Computed values

We ran HSE06 on r2SCAN geometries on an O atom (bonded to 3 Ga at 1.85 to 1.93 Å) (the higher in coupling of 2 such) in a-In-Ga-O (cation ratio In:Ga = 1:5) (pristine structure from quench run 8) (remark: such values missed their lab check; a learned potential made the glass) and found that its quadrupole coupling C_Q of ¹⁷O is 6.23 MHz.

We ran LAK on r2SCAN geometries on an O atom (neighbours Ga at 1.87 Å (which has 4 O), Ga at 1.90 Å (3 O), Zn at 2.05 Å (4 O); 2.06 Å from the defect) at an O vacancy (charge 0; the missing O was bonded to 2 Ga and 1 Zn; nearest metals Ga at 1.4 Å, Zn at 1.9 Å, Ga at 2.0 Å, Ga at 3.3 Å and Ga at 3.4 Å) in a-Ga-Zn-O (cation ratio Ga:Zn = 1:1) (remark: such values missed their lab check; a learned potential made the glass) and found that its quadrupole coupling C_Q of ¹⁷O is 5.66 MHz and its field-gradient asymmetry η is 0.36.

When an O atom (bonded to 3 In and 1 Ga; 3.87 Å from the defect) at interstitial H (charge +1; as a hydroxyl; nearest metals In at 2.5 Å, In at 2.5 Å, In at 2.8 Å, In at 3.0 Å and In at 3.1 Å) in a-In-Ga-O (cation ratio In:Ga = 2:1) is calculated with LAK on r2SCAN geometries (remark: such values missed their lab check; a learned potential made the glass), the quadrupole coupling C_Q of ¹⁷O is 1.46 MHz.

When an O atom (bonded to 1 Ga and 2 Zn; 3.60 Å from the defect) at an O vacancy holding one H (charge -1; as H on metal; the missing O was bonded to 3 Ga; nearest metals Ga at 1.7 Å, Ga at 2.0 Å, Ga at 2.2 Å, Ga at 3.0 Å and Zn at 3.3 Å) in amorphous InGaZnO4 (cooled at 3 K/ps) is calculated with LAK on r2SCAN geometries (remark: such values missed their lab check; a learned potential made the glass; metals trap two of the electrons, and in HSE06 such forms are almost never as stable as charge +1), the quadrupole coupling C_Q of ¹⁷O is 2.38 MHz.

When an O atom (bonded to 4 In; 2.59 Å from the defect) at an O vacancy holding one H (charge +1; as H on metal; the missing O was bonded to 3 In and 1 Ga; nearest metals In at 2.3 Å, In at 2.4 Å, Ga at 2.4 Å, In at 2.5 Å and Ga at 2.8 Å) in amorphous In-Ga-Zn oxide (In:Ga:Zn = 2:3:1) is calculated with LAK on r2SCAN geometries (remark: such values missed their lab check; a learned potential made the glass; the sign means little, as η is near 1), the quadrupole coupling C_Q of ¹⁷O is -2.40 MHz.

When an O atom (bonded to 3 In and 1 Zn at 2.00 to 2.17 Å) in amorphous multicomponent oxide with In, Ga and Zn cations in a mole ratio of 4:1:1 (pristine structure from quench run 6) is calculated with HSE06 on r2SCAN geometries (remark: such values missed their lab check; a learned potential made the glass), the quadrupole coupling C_Q of ¹⁷O is 2.00 MHz.

We ran r²SCAN on an O atom (bonded to 3 In and 1 Zn; 3.43 Å from the defect) at an O vacancy (charge 0; the missing O was bonded to 4 In; nearest metals In at 1.7 Å, In at 2.1 Å, In at 2.1 Å, In at 2.3 Å and Ga at 3.3 Å) in amorphous multicomponent oxide with In, Ga and Zn cations in a mole ratio of 3:2:1 (remark: such values missed their lab check; a learned potential made the glass) and found that its quadrupole coupling C_Q of ¹⁷O is 1.14 MHz and its field-gradient asymmetry η is 0.43.

When an O atom (bonded to 1 In and 2 Ga at 1.79 to 2.11 Å) in a-In-Ga-O (cation ratio In:Ga = 1:2) (pristine structure from quench run 7) is calculated with r²SCAN (remark: such values missed their lab check; a learned potential made the glass), the quadrupole coupling C_Q of ¹⁷O is 5.53 MHz and the field-gradient asymmetry η is 0.52.